DFT results

HSE06 with spin–orbit coupling gives CdS0.4375Te0.5625/InAs0.25Sb0.75 on In0.5Ga0.5Sb(110) (remark: a layer has next to no gap) a hole barrier from CdS₀.₄₃₇₅Te₀.₅₆₂₅ into InAs₀.₂₅Sb₀.₇₅ of -0.975 eV, a calculated band gap of CdS₀.₄₃₇₅Te₀.₅₆₂₅ of 1.172 eV and a calculated band gap of InAs₀.₂₅Sb₀.₇₅ of 0.044 eV. HSE06 gives B substituting for Ge at the NiGe(001)/Ge(001) interface (1.03×10¹⁴ cm⁻²) (remark: another sort of site lies lower; the Fermi level reaches a band edge; an idealized interface; the same calculation in r2SCAN failed its lab check) a Schottky barrier height for electrons, φ_Bn of 0.72 eV and a Schottky barrier height to p-type material, φ_Bp of 0.02 eV. a dielectric-dependent hybrid with spin–orbit coupling gives the junction between SrHf₀.₅Ti₀.₅O₃ and AgNbO₃, pseudomorphic on KTa₀.₇₅Nb₀.₂₅O₃(001) a hole barrier from SrHf₀.₅Ti₀.₅O₃ into AgNbO₃ of -1.038 eV, a calculated band gap of SrHf₀.₅Ti₀.₅O₃ of 4.734 eV and a calculated band gap of AgNbO₃ of 2.241 eV. r2SCAN+rVV10 gives tetragonal TiGa₃(101) with a hexagonal V₂AlC(0001) overlayer an ideal work of separation of 4.21 J/m2, a shortest nearest-neighbour distance across the interface of 2.42 Å and a work function of V₂AlC minus that of TiGa₃ of 0.42 eV.